Simulation summary

## tetragonal Ga₆P₅As [P-4m2], uniaxially strained by +1% along [100]
GFN1-xTB (tight binding) results
energy relative to the unstrained cell: 0.682 meV/atom
uniaxial stress, positive in tension: 0.958 GPa

## SD-Li₂PNO₂, (010) plane strained biaxially by +2%
revPBE+D3(BJ) results
energy relative to the unstrained cell: 4.792 meV/atom
mean in-plane stress, positive in tension: 3.981 GPa

## tetragonal Tl-Bi compound Tl₅Bi₃ [I4/mcm], uniaxially strained by -0.75% along [100]
CHGNet 0.3.0 (machine-learned potential) results
energy relative to the unstrained cell: 0.064 meV/atom
uniaxial stress, positive in tension: -0.061 GPa

## Na2TaNbO6 [R3], -0.75% biaxial strain in the (0001) plane
PET-OMat-S (machine-learned potential) results
energy relative to the unstrained cell: 1.277 meV/atom
mean in-plane stress, positive in tension: -2.056 GPa